r²SCAN+U run on RaLa2Cr2TiO9 [Cmmm] finished: Cr spin moment magnitude (with SOC) = 2.34 μ_B
r²SCAN+U run on K2Np(PO4)2 [P-3] finished: Np spin moment magnitude (with SOC) = 2.51 μ_B, net spin magnetic moment including spin–orbit interaction = 2.87 μB per formula unit
r2SCAN run on trigonal Pt₂PuCeAs₂ [P3̄m1] finished: Ce spin moment magnitude (with SOC) = 0.96 μ_B, Pu spin moment magnitude (with SOC) = 4.77 μ_B
r2SCAN run on Na3U2VSe6 [C2/m] finished: U spin moment magnitude (with SOC) = 2.25 μ_B, V spin moment magnitude (with SOC) = 2.52 μ_B, net spin magnetic moment including spin–orbit interaction = 7.77 μB per formula unit
r2SCAN run on orthorhombic IrNiFeV [Pmmm] finished: V spin moment magnitude (with SOC) = 1.30 μ_B, Fe spin moment magnitude (with SOC) = 2.80 μ_B, Ni spin moment magnitude (with SOC) = 0.26 μ_B, Ir spin moment magnitude (with SOC) = 0.28 μ_B, net spin magnetic moment including spin–orbit interaction = 1.73 μB per formula unit
r2SCAN run on Cr2TiTe4 [Cm] finished: Ti spin moment magnitude (with SOC) = 0.93 μ_B, Te spin moment magnitude (with SOC) = 0.15 μ_B, net spin magnetic moment including spin–orbit interaction = 8.04 μB per formula unit
r²SCAN+rVV10 run on PbHgNpBr6 [P-31c] finished: Np spin moment magnitude (with SOC) = 2.88 μ_B
r2SCAN run on orthorhombic PtNiCuS₄ [Imma] finished: Ni spin moment magnitude (with SOC) = 0.90 μ_B, net spin magnetic moment including spin–orbit interaction = 1.00 μB per formula unit
r2SCAN run on hexagonal CmPtP [P6̄m2] finished: absolute local spin moment on curium including SOC = 6.71 μ_B, net spin magnetic moment including spin–orbit interaction = 6.98 μB per formula unit
r2SCAN run on rhombohedral Pt₃Pd₅ [R3̄m] finished: Pd spin moment magnitude (with SOC) = 0.23 μ_B, Pt spin moment magnitude (with SOC) = 0.21 μ_B, net spin magnetic moment including spin–orbit interaction = 1.71 μB per formula unit
r2SCAN run on tetragonal Pd₉V₂Hf [P4/mmm] finished: V spin moment magnitude (with SOC) = 1.87 μ_B
r2SCAN run on rhombohedral IrRhRuNi [R3m] finished: Ni spin moment magnitude (with SOC) = 0.65 μ_B, Rh spin moment magnitude (with SOC) = 0.20 μ_B